{"formula": "underdense amorphous InGaZnO4 of density 5.53 g/cm³", "case": "In atom (bonded to 5 O; 3.63 Å from the defect) at interstitial H (charge +1; as a hydroxyl; nearest metals Zn at 2.5 Å, In at 2.6 Å, In at 2.6 Å, In at 2.7 Å and Ga at 2.9 Å)", "xc": "r2SCAN meta-GGA", "remark": "not checked against measurements; a learned potential made the glass; without the cell's charged background, about 0.2 eV higher per unit of positive charge; with the core hole its sign may differ", "initial-state In 1s core-level binding energy shift relative to the In average in the defect-free film [eV]": -0.05, "initial-state chemical shift of the In 1s XPS binding energy from the same atom's defect-free value [eV]": 0.05}